First-principles data

Calculations on a thin (001)-oriented layer of CaMoO4 (roughly 8 Å in thickness, outermost O sites occupied by Se) with HSE06@PBE yield a calculated energy gap of 2.08 eV. In experiments on bulk LiNbO3 (R3c), the optical gap is 3.7 eV (298 K). Calculations on ilmenite LiNbO3 (10-11) (film thickness 17.3 Å) with HSE06@PBE yield a calculated energy gap of 5.60 eV. Calculations on the (010) surface of Ta2AsP (Imm2) (8.5 Å film) with GGA-PBEsol yield a calculated energy gap of 0.00 eV. Calculations on BaPbTi2O6 (R3m) with r²SCAN yield a calculated energy gap of 2.67 eV.